First-principles data

* As in place of Ge at the interface of Al(001) on Ge(001), 1.55×10¹⁴ per cm²: HSE06 hybrid DFT (remark: an idealized interface; the same calculation in r2SCAN failed its lab check) energy difference ΔE for Ge-site substitution in bulk-like Ge, measured from the main interface site 0.91 eV, energy difference ΔE (substitutional site in the 3rd Ge atomic plane minus main interfacial site) 0.37 eV, energy with respect to the main interfacial site when replacing Ge in the first atomic layer of germanium 0.00 eV
* Al in place of Si at the interface of WSi2(110) on Si(111), 1.95×10¹⁴ per cm²: r2SCAN meta-GGA (remark: the contact is strongly strained; an idealized interface; this method failed its lab check) energy difference ΔE for Si-site substitution in bulk-like Si, measured from the main interface site 1.30 eV, energy change on moving the solute from the main interface site to a substitutional site in the 6th Si atomic layer 1.25 eV, energy difference ΔE (substitutional site in the 3rd Si atomic plane minus main interfacial site) 1.03 eV, energy with respect to the main interfacial site when replacing Si in the first atomic layer of silicon 0.24 eV, solute energy relative to the main interface site (substituted for Si, second atomic layer on the WSi$_{2}$ side) 0.00 eV, dopant energy on the Si sublattice deep inside WSi$_{2}$, relative to the primary interface site 0.39 eV
* Sb substituting for Si at the Ti$_{5}$Si$_{3}$(0001)/Si(111) interface, 1.95 × 10¹⁴ atoms per square centimeter: r2SCAN meta-GGA (remark: the contact is strongly strained; a lone dopant may differ; an idealized interface; this method failed its lab check) energy difference ΔE for Si-site substitution in bulk-like Si, measured from the main interface site 1.08 eV, energy change on moving the solute from the main interface site to a substitutional site in the 6th Si atomic layer 0.89 eV, energy difference ΔE (substitutional site in the 3rd Si atomic plane minus main interfacial site) 0.38 eV, site energy when replacing a host atom in the second silicon atomic layer, with the main interface site taken as zero 0.00 eV, energy with respect to the main interfacial site when replacing Si in the first atomic layer of silicon 0.20 eV, relative energy of an interstitial in the bulk of Ti$_{5}$Si$_{3}$ (main interface site as zero) 0.40 eV
* C in place of Si at the interface of C49-TiSi2(021) on Si(110), 1.19×10¹⁴ per cm²: r2SCAN meta-GGA (remark: the contact is strongly strained; an idealized interface; this method failed its lab check) energy difference ΔE for Si-site substitution in bulk-like Si, measured from the main interface site 0.88 eV, energy on the substitutional site in the fifth atomic layer of Si relative to the main interface site 0.79 eV, energy difference ΔE (substitutional site in the 3rd Si atomic plane minus main interfacial site) 0.56 eV, site energy when replacing a host atom in the second silicon atomic layer, with the main interface site taken as zero 0.00 eV, energy with respect to the main interfacial site when replacing Si in the first atomic layer of silicon 0.11 eV, energy of an interstitial at the interface relative to the main interface site 0.01 eV